Simulation summary

Task: estimate the PBE result for CoFe2O4 in Fd-3m (-2% biaxial strain in the (001) plane).
Answer: DOS within ~0.4 eV of EF 0.755 states/eV per atom, spin polarization near EF -94.48 % and largest on-site spin moment 2.255 Bohr magnetons

Q: What does r²SCAN+rVV10 give for TaMo₃S₅Te₃ in Pm ((001) in-plane biaxial strain of -3.6%)?
A: The calculated bandgap energy is 0.0 eV.

Task: estimate the PBEsol result for Na₆AsPSe₈ in P4̄ ((001) in-plane biaxial strain of -0.75%).
Answer: a 7.200 Å, c-axis length 7.333 Å, ρ 3.825 g/cm³, mean nearest-neighbour distance 2.538 Å, min. P–1NN distance 2.231 Å and first-shell P bond distance (max.) 2.231 Å

Q: What does PBEsol give for the La-Ag compound LaAg in Pm3̄m (at the lattice parameters of ScAg)?
A: The mean nearest-neighbour distance is 2.928 Å and the mean distance d_avg of the 8 nearest atoms from the La site is 2.928 Å.

Q: What does PBEsol+D3(BJ) give for Li₂CdSiS₄ in I4̄?
A: The E_form is -1.1 eV/atom.

Task: estimate the LDA result for PbHgSe2 in P-6m2 (remark: doubtful: it includes the strain energy of another functional's geometry).
Answer: E_form -0.1 eV/atom

Q: What does PBE give for lead zirconium niobium oxide (Pb₂ZrNbO₆) in P4mm (remark: doubtful: it includes the strain energy of another functional's geometry)?
A: The E_form is -2.2 eV/atom.

Q: What does PBEsol give for tin tungsten oxide (SnWO₅) in Amm2 (at the lattice parameters of VWO₅)?
A: The DOS within ~0.2 eV of EF is 0.085 states/eV per atom.